We ran SG4 on PtAu3 (space group C2/m) (+1.2% biaxial strain parallel to (001)) and found that its density of states within about 0.2 eV of the Fermi level is 0.400 states/eV per atom, its mean Fermi velocity is 7.553 10⁵ m/s, its energy relative to the unstrained cell is 1.713 meV/atom and its mean in-plane stress, positive in tension is 1.514 GPa.

We ran PBEsol+D3(BJ) on SeO2 (space group Aea2) and found that its calculated band gap is 1.04 eV.

When CdCoNiPb (space group F-43m) is calculated with r2SCAN-L, the formation energy is 0.31 eV per atom.

When HgZn3SeTe3 (space group R3m) (at 3 GPa) is calculated with r2SCANh, the calculated band gap is 0.86 eV.

We ran GGA-PBEsol on Li6PN (space group P-3m1) (2 + 2 superlattice) and found that its formation energy is -0.49 eV per atom.

When orthorhombic CaGeO3 perovskite (-0.75% biaxial strain parallel to (100)) is calculated with LDA, the calculated band gap is 2.37 eV.

We ran LDA on Au2Ag3 (space group C2/m) and found that its formation energy is -0.05 eV per atom.

When ScCuIn (space group F-43m) (constrained to the ScZnIn lattice) is calculated with HSE12s, the density of states within about 0.2 eV of the Fermi level is 0.879 states/eV per atom and the mean Fermi velocity is 3.608 10⁵ m/s.

When Ba2SrS3 (space group P-3m1) is calculated with GGA-PBEsol, the hole mass (harmonic mean over directions) is 0.540 m_e, the shear modulus (Hill average) is 28.10 GPa, the Young's modulus (Hill average) is 70.62 GPa, the elastic constant C11 is 82.73 GPa and the elastic constant C12 is 26.56 GPa.

When MnAlSn (space group I4mm) is calculated with PET-OMat-S (machine-learned potential), the elastic constant C44 is 102.5 GPa, the Poisson's ratio (Hill average) is 0.299, the longitudinal speed of sound in a polycrystal is 5.719 km/s, the transverse speed of sound in a polycrystal is 3.063 km/s and the elastic Debye temperature is 407.1 K.

We ran HSE06 on Si2GeP4 (space group Imma) and found that its formation energy is 0.13 eV per atom.

When GeC (space group R3m) is calculated with PBEsol+D3(BJ), the volume is 11.9 Å³ per atom.